## CsCl-type ScCu
r²SCAN results
theoretical density: 5.32 g cm⁻³
formation energy ΔEcp relative to the most competing phases: -36 meV per atom
cohesive energy: 4.23 eV/atom
DOS at EF: 0.62 per eV per atom

## monoclinic KMo2F7 (C2)
r2SCAN+U results
theoretical density: 3.79 g cm⁻³
formation energy ΔEcp relative to the most competing phases: 88 meV per atom

## monoclinic Li6Mn4As5 (C2)
r²SCAN results
theoretical density: 3.90 g cm⁻³
cohesive energy: 3.13 eV/atom
DOS at EF: 0.206 per eV per atom

## cubic K2CdZnF6 (Fm-3m)
GGA-PBEsol results
theoretical density: 4.11 g cm⁻³

## orthorhombic FLiBe (Pnma)
r2SCAN+rVV10 results
theoretical density: 2.63 g cm⁻³
formation energy ΔEcp relative to the most competing phases: -4 meV per atom
cohesive energy: 4.87 eV/atom

## Ba2Pt2Ge (Fdd2)
GGA-PBE results
theoretical density: 9.23 g cm⁻³
cohesive energy: 4.49 eV/atom
DOS at EF: 0.30 per eV per atom

## MnFeO3 (Cm)
r²SCAN results
theoretical density: 4.04 g cm⁻³
formation energy ΔEcp relative to the most competing phases: 90 meV per atom
cohesive energy: 5.07 eV/atom
experimental value: MnFeO3 (bixbyite, Ia-3): density = 5.032 g/cm³ (X-ray)

## Pr2(O2)3 (R-3c)
r²SCAN results
theoretical density: 5.87 g cm⁻³
formation energy ΔEcp relative to the most competing phases: 122 meV per atom

## cubic RbCu3V4O12 (Im-3)
r²SCAN results
theoretical density: 5.71 g cm⁻³
cohesive energy: 5.20 eV/atom
DOS at EF: 0.25 per eV per atom

## tetragonal ZnGeTeO6 (P42nm)
r²SCAN results
theoretical density: 6.41 g cm⁻³
formation energy ΔEcp relative to the most competing phases: 7 meV per atom
cohesive energy: 4.17 eV/atom

## monoclinic AlCrF5 (C2/c)
r2SCAN+rVV10 results
theoretical density: 3.53 g cm⁻³
formation energy ΔEcp relative to the most competing phases: 42 meV per atom
cohesive energy: 5.09 eV/atom

## KZn2Si2 (I4/mmm)
GGA-PBE results
theoretical density: 3.80 g cm⁻³
formation energy ΔEcp relative to the most competing phases: 60 meV per atom
cohesive energy: 2.44 eV/atom
DOS at EF: 0.27 per eV per atom

## TbNi2Sn2 (P21/m)
GGA-PBE results
theoretical density: 8.70 g cm⁻³
formation energy ΔEcp relative to the most competing phases: 12 meV per atom
DOS at EF: 0.57 per eV per atom

## triclinic Li5Fe3F12 (P1)
r2SCAN+U results
theoretical density: 3.46 g cm⁻³
formation energy ΔEcp relative to the most competing phases: 28 meV per atom

## triclinic Mn3Ti5O12 (P1)
r2SCAN+U results
theoretical density: 4.58 g cm⁻³
formation energy ΔEcp relative to the most competing phases: 31 meV per atom

## monoclinic VH2P3O10 (P21/c)
r2SCAN+U results
theoretical density: 2.72 g cm⁻³
formation energy ΔEcp relative to the most competing phases: -4 meV per atom

## cubic YMgCu4 (F-43m)
r²SCAN results
theoretical density: 6.62 g cm⁻³
formation energy ΔEcp relative to the most competing phases: -33 meV per atom
cohesive energy: 3.79 eV/atom
DOS at EF: 0.39 per eV per atom

## orthorhombic Cu2B2SeS3 (Pmn21)
GGA-PBE results
theoretical density: 4.48 g cm⁻³
formation energy ΔEcp relative to the most competing phases: 81 meV per atom
cohesive energy: 4.15 eV/atom

## monoclinic nickel subsulfide (Pc)
r²SCAN results
theoretical density: 6.06 g cm⁻³
formation energy ΔEcp relative to the most competing phases: 30 meV per atom
cohesive energy: 4.38 eV/atom
DOS at EF: 0.48 per eV per atom
experimental value: Ni3S2 (R32): cohesive energy = 4.3 eV per atom; Ni3S2 (hexagonal, R32): density = 5.87 g/cm³ (298 K)

## AuIBr (P-1)
optB86b-vdW results
theoretical density: 7.32 g cm⁻³
formation energy ΔEcp relative to the most competing phases: 8 meV per atom
DOS at EF: 0.11 per eV per atom

## monoclinic BaSi5PN9 (Cm)
r²SCAN results
theoretical density: 3.84 g cm⁻³
formation energy ΔEcp relative to the most competing phases: 27 meV per atom
cohesive energy: 5.73 eV/atom

## monoclinic KFeCr2O8 (C2/m)
r2SCAN+U results
theoretical density: 2.99 g cm⁻³
formation energy ΔEcp relative to the most competing phases: -27 meV per atom

## orthorhombic manganese carbodiimide (Pnma)
r2SCAN+rVV10 results
theoretical density: 3.61 g cm⁻³
formation energy ΔEcp relative to the most competing phases: 34 meV per atom
cohesive energy: 5.50 eV/atom

## orthorhombic Lu5Ni2In4 (Pbam)
r²SCAN results
theoretical density: 10.06 g cm⁻³
cohesive energy: 4.26 eV/atom
DOS at EF: 0.51 per eV per atom

## rhombohedral barium zirconium borate (R-3)
r2SCAN+rVV10 results
theoretical density: 4.44 g cm⁻³
formation energy ΔEcp relative to the most competing phases: -9 meV per atom
cohesive energy: 7.01 eV/atom

## tetragonal Pd2Cu4Sn (P4/nmm)
r²SCAN results
theoretical density: 9.78 g cm⁻³
cohesive energy: 4.01 eV/atom
DOS at EF: 0.244 per eV per atom

## monoclinic KMgAlP2 (C2/m)
LAK results
theoretical density: 2.13 g cm⁻³

## rhombohedral Ca5La3As6 (R3)
r²SCAN results
theoretical density: 4.72 g cm⁻³
formation energy ΔEcp relative to the most competing phases: 48 meV per atom
cohesive energy: 4.31 eV/atom
DOS at EF: 0.64 per eV per atom

## CsRuO3 (P63/mmc)
r2SCAN+rVV10 results
theoretical density: 5.19 g cm⁻³
cohesive energy: 4.52 eV/atom

## CaCuAs (P63/mmc)
r²SCAN results
theoretical density: 4.99 g cm⁻³
formation energy ΔEcp relative to the most competing phases: -87 meV per atom
cohesive energy: 3.90 eV/atom

## tetragonal HfNbN2 (P4/mmm), no spin
r²SCAN results
theoretical density: 11.13 g cm⁻³
cohesive energy: 7.09 eV/atom
DOS at EF: 0.43 per eV per atom

## NaMnSnO4 (Pnma)
r2SCAN+U+rVV10 results
theoretical density: 5.44 g cm⁻³
formation energy ΔEcp relative to the most competing phases: 36 meV per atom